Calculated properties

r²SCAN gives anion-site As-doped (8.33%) layered hexagonal AlN, constrained flat (Al48N44As4 supercell, cell shape and volume relaxed to zero stress) (remark: not checked against measurements) an energy relative to the wurtzite phase of 352.9 meV per formula unit. harmonic transition-state theory on RPBE//rev-vdW-DF2 predicts that the reaction ZrI4* → ZrI3* + I* on Al-terminated D023-ZrAl3(110) has a log10 of the forward rate constant in s⁻¹ (200 °C) of 8.3, a log10 of the forward rate constant in s⁻¹ (300 °C) of 9.1, a log10 of the forward rate constant in s⁻¹ (400 °C) of 9.7, a log10 of the backward rate constant in s⁻¹ (300 °C, per site at unit coverages) of 7.2 and a log10 of the reaction probability per collision from the gas (300 °C) of 0.0. HSE06 on r2SCAN geometries predicts that an In atom (with a share of the trapped electrons; neighbours O at 2.15, 2.18, 2.18 and 2.22 Å; nearest metal In at 2.90 Å; 1.77 Å from the defect) at an O vacancy holding one H (charge -1; as H on metal; the missing O was bonded to 4 In; nearest metals In at 1.7 Å, In at 1.8 Å, In at 2.2 Å, In at 2.4 Å and Zn at 3.2 Å) in amorphous In-Ga-Zn oxide (In:Ga:Zn = 5:1:3) (remark: such values missed their lab check, which had only other elements; a learned potential made the glass; it may ionize in a larger cell; metals trap two of the electrons, and in HSE06 such forms are almost never as stable as charge +1) has a quadrupole coupling C_Q of ¹¹⁵In of 118 MHz and a field-gradient asymmetry η of 0.11. transition-state theory with Eckart tunneling on CCSD(T)//ωB97X-D3(BJ) gives the protonolysis reaction HfI4(g) + HBr(g) → HfBrI3(g) + HI(g) (remark: the same calculation in ωB97M-V missed its lab check on rates; its basis overbinds saddles with such heavy atoms, so the barrier is probably too low) a log10 of the rate constant in cm³ molecule⁻¹ s⁻¹ (100 °C, high-pressure limit) of -16.0, a log10 of the rate constant in cm³ molecule⁻¹ s⁻¹ (200 °C, high-pressure limit) of -15.2, a log10 of the rate constant in cm³ molecule⁻¹ s⁻¹ (300 °C, high-pressure limit) of -14.6 and a log10 of the rate constant in cm³ molecule⁻¹ s⁻¹ (400 °C, high-pressure limit) of -14.2. rev-vdW-DF2 predicts that the reaction H2* + Cl* → HCl* + H* on Si-terminated NiSi2(111) precovered with 9.5 Cl per nm² (in-plane cell area 1.15 nm²) (remark: this method missed its lab check on clean surfaces' barriers; the barrier may be too high, as the path starts above the reactants' lowest state; the surface itself rearranges; the layer rearranges into a higher form than its reference, and a lower one may exist; DFT didn't follow the whole path) has an energy of the transition state less that on the clean surface, both relative to the gas of 1.75 eV. r²SCAN predicts that an H on metal at an O vacancy holding two H (charge +2) in a-InGaZnO (In:Ga:Zn = 4:1:1) (remark: such values missed their lab check, which had only other elements; a learned potential made the glass; some sites aren't minima in HSE06; some sites include a lasting rearrangement of the glass) has a size of the quadrupole coupling C_Q of ²H (mean over 7 sites) of 0.029 MHz, a size of the quadrupole coupling C_Q of ²H (lowest of 7 sites) of 0.017 MHz, a size of the quadrupole coupling C_Q of ²H (highest of 7 sites) of 0.050 MHz, a scatter (1σ) of the size of the quadrupole coupling C_Q of ²H (over 7 sites) of 0.011 MHz, a size of the quadrupole coupling C_Q of ²H (mean over the 3 sites where it's bonded to 2 In) of 0.034 MHz and a size of the quadrupole coupling C_Q of ²H (mean over the 3 sites where it's bonded to 3 In) of 0.029 MHz. rev-vdW-DF2 predicts that SiH2I2 adsorbed on the Si-terminated (10-12) face of NbSi2 after preadsorption of 7.8 CH3O species per nm² (in-plane cell area 1.53 nm²) (remark: this method missed its lab check on clean surfaces; the surface itself rearranges; it may split as it lands) has an adsorption energy (negative if bound) of -0.37 eV. GGA-PBEsol gives Ru diffusion along the Σ5 (310)[001] symmetric tilt grain boundary in fcc Rh (remark: the same calculation in r2SCAN missed its lab check; may depend on the cell's width) a migration barrier of the Ru interstitial or interstitialcy (along [1-30]) of 0.49 eV. rev-vdW-DF2//r2SCAN+rVV10 gives the reaction Ga(C2H5)3(g) → Ga(C2H5)2* + C2H5* (dissociative adsorption; Ga(C2H5)2 goes to the Sb atom and C2H5 to the Al atom) at two bonded surface atoms (bare Al and bare Sb) on AlSb(110) clean surface (A = 1.61 nm² per surface cell) (remark: r2SCAN+rVV10 missed its lab check on barriers) an activation barrier (from the adsorbed state) of 0.01 eV, a transition-state energy (relative to the separated reactants) of -1.01 eV, a reverse barrier of 0.52 eV and an overall barrier (largest rise from any state to a later one) of 0.01 eV. r²SCAN gives the V_O–Al_Ga pair in monoclinic gallium(III) oxide (O site: 3-fold Ga coordination, mean distance 1.91 Å, Ga site: 6-fold O coordination, mean distance 2.00 Å, net moment 0 μB (q = +2) and 1 μB (q = +1), metastable geometry for q = +2) (remark: one charge is never the lowest (negative U); the pair isn't bound at some charges; such values missed their lab check) a relaxation energy (charge +2, from the geometry of charge +1) of 1.72 eV. RPBE//r2SCAN+rVV10 predicts that the reaction OH(surface) + 1/2 Cl2(g) → Cl(surface) + 1/2 O2(g) + 1/2 H2(g) on rearranged hexagonal La2O3(0001) surface, hydroxylated with OH groups, with 2.5 Cl/nm² substituted one-for-one for OH (surface area of 1.20 nm² per cell) (remark: not checked against measurements; a rebuilt layer, which a real surface needn't reach) has a mean reaction energy (from zero up to this coverage) of 0.41 eV. r²SCAN predicts that interstitial S in PtAl2 [Fm-3m] (most stable site, S takes a site of Pt and pushes that atom out, S next to 8 Al, host Pt displaced off the lattice sites, S taken from S2 gas) (remark: not checked against measurements; the lowest interstitial has a host atom off its site, which may take a high barrier to reach; in the undisturbed crystal it would dissolve less, bind to vacancies much more strongly and perhaps move faster) has a solution energy (without zero-point energy) of -0.78 eV and a solution energy (with zero-point energy) of -0.77 eV. r²SCAN predicts that Cr on Ti's site in TiSi2 [Fddd] has a Bader charge of Cr of 0.51 e, a magnetic moment of Cr of 0.6 μB, a relaxation volume of -7.4 Å³, a shortest Cr-Si distance of 2.49 Å and a shortest Cr-Ti distance of 3.20 Å. RPBE//rev-vdW-DF2 gives the reaction AlCpI2* → AlCpI* + I* on Al-terminated Ni2Al3(10-11) (remark: this method puts whole depositions too far uphill; an adsorbate's ring lies on the surface, and has nearly left its metal) a reaction energy (each species adsorbed separately) of -0.41 eV. HSE06 on r2SCAN geometries gives an O atom (bonded to 2 In and 1 Ga; 1.59 Å from the defect) at interstitial H (charge -1; as a hydroxyl; nearest metals Ga at 2.4 Å, Zn at 2.5 Å, In at 2.6 Å, In at 2.8 Å and In at 2.9 Å) in amorphous In-Ga-Zn oxide (In:Ga:Zn = 3:1:1) (remark: such values missed their lab check; a learned potential made the glass; it may ionize in a larger cell; metals trap two of the electrons, and in HSE06 such forms are almost never as stable as charge +1; includes a lasting rearrangement of the glass) a quadrupole coupling C_Q of ¹⁷O of 2.92 MHz. HSE06-D3(BJ)//r2SCAN+rVV10 gives the etch step (*N)2(*NH)SiH + HF(g) + NH3(g) → (*N)2SiHF···*NH2 + NH3(g) (HF adding across the Si-N back bond (to *NH), with NH3 as the proton's relay) on β-Si3N4(0001) with 6.0 Si-H and 6.0 NH per nm² (1.50 nm² cell) a lowest unoccupied level of the slab (after the step, with any gaseous product gone, relative to vacuum) of -1.06 eV.